Computed values

With DFT (r2SCAN), we obtain for Cr3Cu2S8Sb in R-3m, no. 166 a states at Fermi level with spin-orbit coupling of 0.019 per eV per atom. With DFT (r2SCAN), we obtain for Ti3Co2Ni in P4/mmm a quadrupole coupling size (Ni) of 1.62 MHz and a highest NQR line (Ni) of 0.809 MHz. Calculations on Zr2Pd2GaSb in I-42d with DFT (r2SCAN) yield a computed least direct gap of 0.65 eV and a computed band gap with spin-orbit coupling of 0.62 eV. With DFT (r2SCAN), we obtain for GeRu5Sc2Si2 in P4/mbm, no. 127 a colour CIELAB (L*) of 73, a colour CIELAB (a*) of 1, a colour CIELAB (b*) of -5 and a colour CIELAB (C*) of 5.